Formula, Space group, System, Functional, Remark, Result
NiO, -, "free-standing 2D crystal, on the lattice of SnO", GGA-PBEsol, doubtful, DOS near E_F (about ±0.4 eV) 1.055 states/eV per atom; spin polarization ratio near the Fermi energy -30.44 %; largest local spin magnetic moment μ_spin 0.570 Bohr magnetons
HfV2TaN4, No. 156, on the lattice of HfTi2TaN4, DFT-LDA, -, DOS near E_F (about ±0.4 eV) 0.492 states/eV per atom
ordered Zr0.25Ti0.75Si2, No. 38, -, DFT-LDA, -, DOS near E_F (about ±0.4 eV) 0.299 states/eV per atom
In6PAs3Sb2, No. 156, "+2.4% biaxial strain in the (0001) plane, other dimensions held", GGA-PBEsol, -, DOS near E_F (about ±0.4 eV) 0.521 states/eV per atom
VCr2O6, No. 65, -, r²SCAN, -, DOS near E_F (about ±0.4 eV) 0.282 states/eV per atom; spin polarization ratio near the Fermi energy 98.43 %; largest local spin magnetic moment μ_spin 2.435 Bohr magnetons
Ge4WSiO8, P2/m, -, RPBE, -, DOS near E_F (about ±0.4 eV) 0.176 states/eV per atom
Al8NAs4Sb3, No. 156, at 0.5 GPa, GGA-PBEsol, -, DOS near E_F (about ±0.4 eV) 0.087 states/eV per atom
Zr3VS8, No. 10, -, PBE+D3(BJ), -, DOS near E_F (about ±0.4 eV) 0.308 states/eV per atom; spin polarization ratio near the Fermi energy 74.55 %; largest local spin magnetic moment μ_spin 1.038 Bohr magnetons
Ga3As2Sb, P2/m, -, LDA (VWN), -, DOS near E_F (about ±0.4 eV) 0.509 states/eV per atom
PbRuO4, No. 65, at 12 GPa, GGA-PBEsol, -, DOS near E_F (about ±0.4 eV) 0.390 states/eV per atom; largest local spin magnetic moment μ_spin 0.917 Bohr magnetons
Li4Fe4As3Bi, P4mm, no spin, AM05, -, DOS near E_F (about ±0.4 eV) 0.698 states/eV per atom; energy relative to the ferromagnetically initialized state 4.48 meV per Fe atom
GaB5P3As3, No. 156, -, rev-vdW-DF2, -, DOS near E_F (about ±0.4 eV) 0.155 states/eV per atom
TaV3O8, No. 38, +0.5% uniaxial strain along [010], r²SCAN, -, DOS near E_F (about ±0.4 eV) 0.293 states/eV per atom; spin polarization ratio near the Fermi energy 99.91 %; largest local spin magnetic moment μ_spin 1.693 Bohr magnetons
ScMn4Al8, No. 139, +1.5% uniaxial strain along [100], WC, -, DOS near E_F (about ±0.4 eV) 0.665 states/eV per atom
TaB2, No. 194, on the lattice of WB2, GGA-PBE, -, DOS near E_F (about ±0.4 eV) 0.107 states/eV per atom
HfCoNiSi2, No. 66, -, AM05, -, DOS near E_F (about ±0.4 eV) 0.593 states/eV per atom
SbB5N6, P-6m2, -, DFT-LDA, -, DOS near E_F (about ±0.4 eV) 0.131 states/eV per atom
Nb3CN2, C2/m, -0.75% biaxial strain in the (001) plane, GGA-PBE, -, DOS near E_F (about ±0.4 eV) 0.429 states/eV per atom; energy relative to the unstrained structure 2.206 meV/atom; mean in-plane stress σ_∥ (positive = tensile) -4.259 GPa
MnCoP, Pnma, -, GGA-PBEsol, -, DOS near E_F (about ±0.4 eV) 0.540 states/eV per atom; spin polarization ratio near the Fermi energy -15.54 %; largest local spin magnetic moment μ_spin 2.579 Bohr magnetons
Th2FeS5, C2/c, spins ferromagnetic, DFT-LDA, -, DOS near E_F (about ±0.4 eV) 0.559 states/eV per atom; spin polarization ratio near the Fermi energy -47.48 %; largest local spin magnetic moment μ_spin 2.525 Bohr magnetons
TaNbC, No. 6, -, r²SCAN, -, DOS near E_F (about ±0.4 eV) 0.310 states/eV per atom
HfWO4, Pc, -, GGA-PBEsol, "doubtful: the average over energy may be far from the value at the Fermi level itself, and can even change the other way", DOS near E_F (about ±0.4 eV) 0.341 states/eV per atom
W6ZnSiSe6, No. 174, -, r²SCAN, -, DOS near E_F (about ±0.4 eV) 0.297 states/eV per atom
Ni3Al7, No. 229, on the lattice of Pt3Al7, GGA-PBE, doubtful, DOS near E_F (about ±0.4 eV) 0.287 states/eV per atom
AuCuSn2, No. 162, -1.2% uniaxial strain along [1-100], PBE+D3(BJ), -, DOS near E_F (about ±0.4 eV) 0.349 states/eV per atom; energy relative to the unstrained structure 0.648 meV/atom; tension-positive uniaxial stress -0.741 GPa
Ti3W2VN6, Amm2, -, r²SCAN, -, DOS near E_F (about ±0.4 eV) 0.379 states/eV per atom
HfZr2NbO8, No. 166, at 7.5 GPa, AM05, doubtful, DOS near E_F (about ±0.4 eV) 0.311 states/eV per atom
InLiO, No. 123, -, DFT-LDA, -, DOS near E_F (about ±0.4 eV) 0.166 states/eV per atom
NbMo3S8, No. 187, -, DFT-LDA, doubtful, DOS near E_F (about ±0.4 eV) 0.186 states/eV per atom
NbW3S8, P-6m2, -, DFT-LDA, -, DOS near E_F (about ±0.4 eV) 0.191 states/eV per atom
Ta7NbC2N2, No. 6, "-3.6% biaxial strain in the (010) plane, other dimensions held", r²SCAN, -, DOS near E_F (about ±0.4 eV) 0.337 states/eV per atom; energy relative to the unstrained structure 80.56 meV/atom; mean in-plane stress σ_∥ (positive = tensile) -28.65 GPa
PbSi3C2Ge2, No. 156, -, DFT-LDA, -, DOS near E_F (about ±0.4 eV) 0.255 states/eV per atom